Calculations on a random distribution of rhodium vacancies in RhAl [Pm-3m] (11.8 defects per 100 lattice sites, i.e. 24% of the Rh sublattice) with PBEsol yield a density of states at the Fermi level of 0.28 states/(eV atom).

Calculations on the deprotonation of [Cd(C6H5N3)(H2O)5]²⁺ in water to give [Cd(C6H4N3)(H2O)5]⁺ and H⁺ (ligand, in any protonation state: benzotriazole) with LC-ωPBE-D3(BJ)/SMD//B3LYP-D4 with no outer waters and a literature proton hydration energy (remark: the same calculation in ωB97M-V/SMD missed its lab check; the method's mean absolute error on like measurements is 4.1 log units) yield a pKa at 25 °C of 7.1.

With HSE06, we obtain for Al_i in Si (Δμi = 0 for all elements, relative to the elemental phases) (remark: a lower state may be missing; not checked against measurements) a formation energy with Fermi level in mid gap of 2.86 eV, a most stable charge with Fermi level in mid gap of 1 e, a formation energy with Fermi level at valence band top (charge +2) of 2.08 eV and a formation energy with Fermi level at valence band top (charge +1) of 2.29 eV.

With PBEsol on r²SCAN geometries, we obtain for Ni interstitial in a-Al2O3 (Fermi energy at midgap) (remark: not checked against measurements; a learned potential made the glass) a most stable charge state of 1 e.

With transition-state theory on r²SCAN+rVV10, we obtain for the reaction HfCl4 → HfCl3* + Cl* at a full inhibitor layer of acetylacetone (enol) (bound by Hacac → C5H7O2* + ½ H2; 2.7 per nm²), less one molecule per cell, on clean W(110) surface (10 Pa gas pressure, 1.48 nm² cell) (remark: not checked against measurements; with estimated vibrations) a Arrhenius activation energy of the reaction from the adsorbed state (250 °C) of 0.16 eV, a log10 of the prefactor of the reaction from the adsorbed state in s⁻¹ (250 °C) of 13.1, a log10 of the rate constant of the reaction from the adsorbed state in s⁻¹ (250 °C) of 11.6, a log10 of the reverse rate constant in s⁻¹ (250 °C) of 11.9 and a log10 of the forward rate per site in s⁻¹, ignoring the reverse reaction (250 °C) of 4.1.

With B3LYP-D4/C-PCM, we obtain for Si(OSiH3)3-NHSiH3(aq) (starting structure, before any attack on the bond at the dash) a Si-N distance (bond to the leaving group) of 1.697 Å.

Calculations on the reaction O-H* + HfI4 → O-HfI3* + HI (first ligand exchange) on monoclinic HfO2(-111) with hydroxyl coverages of 2.3 OH/nm² (terminal) and 2.3 OH/nm² (bridging) (surface supercell of 1.31 nm²) with r²SCAN+rVV10 yield a H-I distance at the transition state (a bond that the reaction forms) of 1.78 Å, a Hf-O distance at the transition state (a bond that the reaction forms) of 1.94 Å, a O-H distance at the transition state (a bond that the reaction breaks) of 1.45 Å, a Hf-I distance at the transition state (a bond that the reaction breaks) of 3.73 Å and a lower bound on the transition state's imaginary frequency of 378 cm-1.

Calculations on a Ga atom (bonded to 4 O; to 5 O without the defect; 1.97 Å from the defect) at an O vacancy (charge +2; the missing O was bonded to 3 Ga; nearest metals Ga at 1.7 Å, Ga at 2.0 Å, Ga at 2.0 Å, Ga at 3.0 Å and Ga at 3.5 Å) in a-Ga2O3 with r2SCAN (remark: such values missed their lab check; a learned potential made the glass; includes a lasting rearrangement of the glass) yield a quadrupole coupling C_Q of ⁷¹Ga of -8.0 MHz and a field-gradient asymmetry η of 0.06.

With HSE06, we obtain for an O vacancy with added 2 F near the interface of amorphous SiO2 on amorphous InGaZnO4 (model 2) (1.2 Å into the amorphous InGaZnO4 from interface 1) (remark: one site in one model; the defect moves or rebonds away from this site; a nearby site is lower; a lower structure may be missing; not checked against measurements) a binding energy (positive if bound) relative to 2 free F atoms (Fermi level at the VBM of amorphous InGaZnO4) of 3.56 eV, a binding energy (positive if bound) relative to 2 free F atoms (Fermi level at mid-gap of amorphous InGaZnO4) of 6.18 eV and a binding energy (positive if bound) relative to 2 free F atoms (Fermi level at the CBM of amorphous InGaZnO4) of 8.80 eV.

Calculations on solid Al2(C9H10NO)2(Me)4 (C9H10NO has SMILES [O-]C1CCCc2cccnc21) (molecular crystal, space group C2, 1 formula unit per primitive cell, an ordered model of a disordered crystal) with rev-vdW-DF2 yield a mean Al-N bond length of 2.141 Å, a mean Al-O bond length of 1.923 Å, a mean Al-C bond length of 2.001 Å, a shortest intermolecular C-H contact of 2.68 Å, a shortest intermolecular H-H contact of 2.21 Å and a shortest intermolecular N-H contact of 2.85 Å.

Calculations on the gas-phase reaction W(C2H4)(CO)5 → W(C2H4)(CO)4 + CO with a collision-limit estimate on CCSD(T)//PBE0-D3(BJ) (remark: not checked against measurements) yield a log10 of an upper bound on the high-pressure rate constant in s⁻¹ (200 °C) of 1.2, a log10 of an upper bound on the high-pressure rate constant in s⁻¹ (300 °C) of 4.2 and a log10 of an upper bound on the high-pressure rate constant in s⁻¹ (400 °C) of 6.2.

Calculations on a free-standing (0001) film of 3 cation layers cut from wurtzite (P63mc) GaN (2×2 cell, with 3 × (OH⁻ added on the positive face and H⁺ added on the negative face) per 35 Å² cell) with r²SCAN on r²SCAN+rVV10 geometries (remark: not checked against measurements; sensitive to the arrangement of H) yield a vacuum level at the polarization's positive face minus that at its negative face of 2.44 eV.

Calculations on the Σ61 (954)[-111] symmetric tilt grain boundary in fcc Ir with r2SCAN yield a shortest Ir-Ir distance of 2.52 Å.

With CCSD(T)//ωB97X-D3(BJ), we obtain for H atom elimination upon electron attachment to isolated InH3(NH3) yielding InH2(NH3)⁻ as fragments held weakly together (remark: not checked against measurements) a thermochemical threshold energy at 0 K of 2.12 eV.

Calculations on the gas-phase ion-pair formation e⁻ + Zr(OMe) → Zr⁺ + OCH3⁻ + e⁻ with r²SCAN-D4//ωB97X-D3(BJ) (remark: not checked against measurements; an atom's spin-orbit lowering may be too small) yield a thermochemical threshold energy at 0 K of 9.66 eV.

With scalar-relativistic ωB97M-V, we obtain for the He + Be system (two neutral atoms in free space) (head-on approach along the lowest potential curve found, at the stated c.m. energy) (remark: not checked against measurements) a distance of closest approach (at 1000 eV) of 0.0790 Å.

With rev-vdW-DF2//r²SCAN+rVV10, we obtain for SO2/hydroxylated anatase TiO2(001), terminal OH density 4.7 nm⁻² (adsorbed without dissociation, 0.78/nm²) (remark: not checked against measurements; the real surface's reconstruction is left out) an adsorption energy (negative if bound) of -0.43 eV.

With optB88-vdW//r²SCAN+rVV10, we obtain for an inhibitor layer of (dimethylamino)trimethylsilane (bound by SiMe3(NMe2) + H* → SiC3H9* + C2H7N) on OH/NH-covered β-Si3N4(0001), with 6.0 OH nm⁻² and 6.0 NH nm⁻² (supercell area of 1.50 nm²) (remark: r2SCAN+rVV10 missed its lab check on layers' densities and losses; the slab has a lower form) a saturation coverage (until sites run out or further molecules gain over 0.5 eV less than the first) of 2.0 molecules per nm².

Calculations on an O atom (bonded to 1 In and 3 Zn at 1.94 to 2.10 Å) in amorphous oxide of In and Zn in the atomic ratio 1:2 (sample 2, generated by quenching, no defect introduced) with LAK on r²SCAN geometries (remark: such values missed their lab check; a learned potential made the glass) yield a quadrupole coupling C_Q of ¹⁷O of 2.12 MHz.

With HSE06, we obtain for Nb on Se's site in free-standing monolayer 2H-WSe2 (remark: not checked against measurements) a formation energy when neutral (from bcc Nb and solid Se) of 4.21 eV.

Calculations on Sn_Zn in ZnO (q = +1, S = 1/2, approximately C_3v symmetry) with r²SCAN on HSE06 geometries (remark: probably depends on the cell's size) yield a net spin on all the O atoms of 0.60 electrons, a net spin on all the Sn atoms of 0.13 electrons and a net spin on all the Zn atoms of 0.27 electrons.

Calculations on B2 MgRh with r²SCAN+SOC + Boltzmann transport (remark: the same calculation in r2SCAN missed its lab check) yield a phonon-limited resistivity at 295 K of 4.39 μΩ cm, a phonon-limited resistivity at 373 K of 5.67 μΩ cm and a phonon-limited resistivity at 673 K of 10.7 μΩ cm.

Calculations on the reaction Ni(CH3C(O)CHC(CH2)O)(acac)* → Ni(acac)* + CH3C(O)CHC(CH2)O* on Ni/Si-terminated NiSi(111) (acac: acetylacetonate) with r²SCAN+rVV10//rev-vdW-DF2 (remark: the same calculation in rev-vdW-DF2 missed its lab check; close to its periodic image, so may depend on the cell's size; the surface itself rearranges; the barrier may be too low, as DFT didn't follow the whole path) yield an activation barrier from the adsorbed reactant of 0.63 eV.

With r2SCAN, we obtain for the 96 O atoms in non-crystalline InGaZnO4 formed by cooling at 270 kelvin per picosecond (sample 2, generated by quenching, no defect introduced) (remark: not checked against measurements; a learned potential made the glass) a mean initial-state O 1s binding-energy shift (of the 5 bonded to 2 In and 1 Zn, relative to the mean of all) of -0.43 eV, a mean initial-state O 1s binding-energy shift (of the 7 bonded to 2 In and 2 Zn, relative to the mean of all) of -0.33 eV, a mean initial-state O 1s binding-energy shift (of the 4 bonded to 3 In, relative to the mean of all) of -0.28 eV, a mean initial-state O 1s binding-energy shift (of the 4 bonded to 3 In and 1 Zn, relative to the mean of all) of -0.06 eV, a mean initial-state O 1s binding-energy shift (of the 11 bonded to 1 In and 2 Ga, relative to the mean of all) of 0.07 eV and a mean initial-state O 1s binding-energy shift (of the 15 bonded to 1 In, 1 Ga and 1 Zn, relative to the mean of all) of -0.17 eV.

Calculations on Re at the Cu(111)/β-Si3N4(0001) coincidence interface (solute coverage 1 atom per 0.50 nm², 9:1 coincidence cell, 0° rotation, Si3N4 strained -0.3% and -0.3%) with PBEsol (remark: the same calculation in r2SCAN missed its lab check; an idealized interface, with no sites tried inside the Si3N4; the conductor would break within itself first; the fracture surfaces are metastable; includes a transfer of charge that parted faces wouldn't have) yield a Rice-Wang change in the work of separation per solute atom (negative if embrittling) (solute on the Si3N4 fracture surface) of 0.87 eV.

Calculations on S⁻ formation via the gas-phase ion-pair process BS + e → S⁻ + B⁺ + e with ωB97M-V//ωB97X-D3(BJ) (remark: not checked against measurements) yield a thermochemical threshold energy at 0 K of 11.85 eV.

Calculations on the gas-phase reaction MnBr3 → MnBr2 + Br with r²SCAN-D4//PBE0-D3(BJ) yield a bond dissociation enthalpy at 298 K of 167.2 kJ/mol.

With PBEsol on HSE06 geometries, we obtain for H_i–As_Si in low quartz (SiO2) (charge +1, spin 1/2, about C1 symmetry, nucleus: H with 1 O at 0.99 Å, part of the defect, 2.73 Å from the atom with the most spin) (remark: this charge is never the stable one) an isotropic ¹H hyperfine coupling a of 8.73 MHz, an axial ¹H hyperfine coupling b (A∥ = a + 2b) of 9.29 MHz and a net spin on the atom (in its Voronoi cell) of 0.016 electrons.

With ωB97M-V/SMD//B3LYP-D4 with 12 explicit outer waters, we obtain for aqueous-phase [IrCl2(H2O)4]+ (octahedral, S = 0) a total intrinsic atomic orbital charge on the outer waters of 0.56 e.

Calculations on the vapor-phase conversion of SiH2I2 and Al(CH3)3 into SiH2ICH3 and Al(CH3)2I by exchange of ligands with transition-state theory with Eckart tunneling on CCSD(T)//ωB97X-D3(BJ) (remark: not checked against measurements; its basis overbinds saddles with such heavy atoms, so the barrier is probably too low) yield a log10 of the rate constant in cm³ molecule⁻¹ s⁻¹ (100 °C, high-pressure limit) of -26.2, a log10 of the rate constant in cm³ molecule⁻¹ s⁻¹ (200 °C, high-pressure limit) of -23.9, a log10 of the rate constant in cm³ molecule⁻¹ s⁻¹ (300 °C, high-pressure limit) of -22.3 and a log10 of the rate constant in cm³ molecule⁻¹ s⁻¹ (400 °C, high-pressure limit) of -21.2.

With HSE06 on r²SCAN geometries, we obtain for bismuth-doped 4H-SiC (P6_3mc) containing 3.0×10²¹ cm⁻³ of substitutional Bi_C (6.25% of that sublattice) (periodic supercell, dopant charge state q = 0, h site next to 4 Si, undoped r2SCAN cell parameters, site point group 3m, SOC not included) (remark: not checked against measurements; another form is close in energy, and other methods may prefer it; the valence band edge is ill-defined) a calculated mean energy of the lowest majority-spin impurity band in the gap (above the valence band edge) of 0.23 eV, a calculated bottom of the lowest majority-spin impurity band in the gap (above the valence band edge) of -0.11 eV, a calculated top of the lowest majority-spin impurity band in the gap (above the valence band edge) of 0.84 eV, a filling of the lowest majority-spin impurity band in the gap of 100 %, a share on Bi of the lowest majority-spin impurity band in the gap of 32 % and a share on Bi's neighbors of the lowest majority-spin impurity band in the gap of 17 %.

With r²SCAN+rVV10, we obtain for monoclinic Hf0.5Zr0.5O2 of space group P21/c doped with Al at a 12.5% cation-site fraction and F at a 6.25% anion-site fraction (unstressed, disorder represented by a single Hf14Zr14Al4O60F4 quasirandom cell) an effective coordination number of O of 3.2, a mean bond length of O of 2.085 Å, an effective coordination number of F of 2.0 and a mean bond length of F of 2.066 Å.